formula	symmetry	system	theory	result
α-cristobalite SiO2(101) with 4.9 single silanols per nm²	-	reaction Zn-O-H* + Ti(OMe)4 → Zn-O-Ti(OMe)3* + MeOH (next cycle's ligand exchange; following O-H* + ZnMe2 → O-ZnMe* + CH4 and then O-ZnMe* + H2O → O-Zn(OH)* + CH4; the grafted Zn is bonded to one O and one OH of the surface), 1.63 nm² cell	r2SCAN+rVV10	saddle-point distance R(H···O) of the bond formed in the reaction 1.24 angstrom; saddle-point distance R(Ti···O) of the bond formed in the reaction 1.93 angstrom; TS bond length of the scissile O-H bond 1.19 angstrom; TS bond length of the scissile Ti-O bond 2.04 angstrom; lower bound on the magnitude of the TS imaginary frequency 1000 1/cm
monoclinic HfO2	P21/c	Ba on Hf's site next to a vacancy of O, on the O site with 3 Hf neighbours at a mean 2.08 Å, net spin 0 μB at charge 0 and 1 μB at charge -1	r2SCAN meta-GGA	mass-weighted displacement ΔQ between charge states 0 and -1 4.17 amu^½ Å; maximum displacement of any atom between the q = 0 and q = -1 geometries 0.38 angstrom